Computed values

| crystal | space group | functional | remark | result |
|---|---|---|---|---|
| tetragonal RhFeMgO<sub>4</sub> | P4<sub>1</sub>22 | r2SCAN+U shifted to the HSE06 gap | - | ordinary index n<sub>o</sub> at 589 nm (E ⊥ c) 2.50; c-axis refractive index at 589 nm 2.52 |
| orthorhombic PtTaSi | Pnma | r2SCAN | - | second-order elastic constant C<sub>44</sub> 86.4 GPa; second-order elastic constant C<sub>55</sub> 88.9 GPa; second-order elastic constant C<sub>66</sub> 83.6 GPa |
| monoclinic Ag<sub>2</sub>BaGeSe<sub>3</sub>S | Cm | r2SCAN+rVV10 | - | pressure derivative of the band gap -19.5 meV/GPa; calculated bandgap volume deformation potential α<sub>V</sub> 0.86 eV; calculated volume deformation potential of the minimum direct band gap 3.09 eV; B 44.2 GPa |
| triclinic CoAg<sub>6</sub>F<sub>12</sub> | P-1 | HSE06 | - | calculated band gap 0.0 eV |
| monoclinic Al<sub>2</sub>Pt<sub>8</sub>Pd | C2/m | r2SCAN | - | number of 4d electrons per palladium atom in filled states 9.3; Pd 4d-band center vs. E<sub>F</sub> (occupied states) -2.70 eV; number of 5d electrons per platinum atom in filled states 9.0; Pt 5d-band center vs. E<sub>F</sub> (occupied states) -3.45 eV; number of 3p electrons per aluminum atom in filled states 2.2; Al 3p-band center vs. E<sub>F</sub> (occupied states) -5.07 eV |
| Y3Cu2Ga9 | Immm | r2SCAN | - | imaginary part of the interband dielectric function at 0.5 eV 71; imaginary part of the interband dielectric function at 0.75 eV 41; imaginary part of the interband dielectric function at 1 eV 33; imaginary part of the interband dielectric function at 1.25 eV 34; imaginary part of the interband dielectric function at 1.5 eV 28; imaginary part of the interband dielectric function at 2 eV 29 |
| monoclinic zinc molybdate (ZnMoO<sub>4</sub>) | C2/m | r2SCAN | - | electron mass 21° off the c-axis 2.2 m_0; effective mass of electrons along the crystallographic b axis 3.1 m_0; electron effective mass along [101] 14 m_0 |
| cubic AuRhMg<sub>2</sub> | Fm-3m | r2SCAN | elastically unstable | crystal density 9.15 g cm⁻³ |
| C8H8AgN3O3 | P-1 | r2SCAN+rVV10 | - | average atomic basin volume of silver from Bader analysis 22.6 Å^3; average atomic basin volume of carbon from Bader analysis 9.1 Å^3; average atomic basin volume of oxygen from Bader analysis 17.0 Å^3; average atomic basin volume of nitrogen from Bader analysis 11.1 Å^3; average atomic basin volume of hydrogen from Bader analysis 4.9 Å^3 |
| Pd5AuP2 | Immm | r2SCAN | - | palladium 4d density of states at the Fermi energy per eV per palladium atom 0.29; gold 5d density of states at the Fermi energy per eV per gold atom 0.076; phosphorus 3p density of states at the Fermi energy per eV per phosphorus atom 0.53 |
| orthorhombic BiAg<sub>3</sub> | Pmmn | r2SCAN | - | calculated electronic band gap E<sub>g</sub> with SOC included 0.00 eV |
| orthorhombic Cu<sub>4</sub>Ge<sub>3</sub>SiO<sub>12</sub> | Pmm2 | r2SCAN+rVV10 | - | volume per atom 12 Å^3/atom |
| hexagonal FeHf<sub>6</sub>P<sub>2</sub> | P-62m | r2SCAN | - | plasma energy ħω_p 2.82 eV; r.m.s. Fermi speed 2.98 ×10⁵ m/s; ρ·λ 19.4 ×10⁻¹⁶ Ω m²; minimum plasma frequency 1.64 eV; largest principal plasma frequency 4.31 eV; resistivity × MFP along the best axis 8.75 ×10⁻¹⁶ Ω m² |
| rhombohedral Zn<sub>8</sub>MgY<sub>3</sub> | R3m | r2SCAN | - | optical reflectivity R at 450 nm 60 %; optical reflectivity R at 550 nm 67 %; optical reflectivity R at 633 nm 70 %; optical reflectivity R at 650 nm 69 % |
| triclinic C<sub>13</sub>H<sub>13</sub>NO<sub>3</sub> | P-1 | r2SCAN+rVV10 | - | electron effective mass m* 5.70 m_0 |
| cubic TiFeLaSrO<sub>6</sub> | F-43m | r2SCAN+U shifted to the HSE06 gap | - | long-wavelength refractive index 2.23; ε<sub>∞</sub> 4.96; real part of the complex refractive index at 589 nm 2.31; V<sub>d</sub> 20; lowest photon energy with direct absorption coefficient α<sub>dir</sub> ≥ 1 μm⁻¹ 3.51 eV; calculated absorption onset relative to the band gap 0.11 eV |